Simulation summary

Crystal; Space group; Case; Functional; Result
Ca2RuRhO6; C2/m; (110) surface, 5.9 Å film; HSE06 hybrid DFT; magnetic moment 0.30 μB/atom
IrRhIn2; Fm-3m; (110) surface, 11.3 Å film; r²SCAN+SOC; work function 4.77 eV
trigonal HfTaN2; P-3m1; -; DFT (PBEsol); density of states within about 0.4 eV of the Fermi level 0.411 states/eV per atom
NbIr; -; (001)-oriented film, thickness ~10 Å, Ta replacing the outermost Nb atoms; vdW-DF; density of states within about 0.2 eV of the Fermi level 0.793 states/eV per atom